Computed values

Compound & Case & Method & Remark & Result \\
\hline
free-standing ZrO₂ slab (parent phase: monoclinic P21/c, orientation: (1̄11), cation layers: 3) & clean slab & HSE06 on r2SCAN+rVV10 geometries & not checked against measurements; the k-mesh can miss a band edge & bulk-referenced electron affinity (average of the two surfaces) 2.63 eV \\
free-standing (001) slab of tetragonal (P42/nmc) HfO₂ with 7 cation layers & hkl relative to a 3.6 Å × 3.6 Å × 5.2 Å cell, unpassivated & r2SCAN+rVV10 & not checked against measurements; the k-mesh can miss a band edge & bulk-referenced electron affinity (average of the two surfaces) 3.17 eV \\
a free-standing (111) film of 5 cation layers cut from polar orthorhombic (Pca21) Hf0.5Zr0.5O2 & polar axis c, Hf and Zr in alternate planes, with 5 H2O taken up on each face per 45 Å² cell & one-shot HSE06 on r2SCAN+rVV10 orbitals and geometries & not checked against measurements; some molecules are loosely bound and turn easily; sensitive to the arrangement of H; the k-mesh can miss a band edge & Eea relative to the bulk conduction-band edge (positively polarised face) -0.43 eV; electron affinity from the bulk CBM at the negative polar surface 2.18 eV \\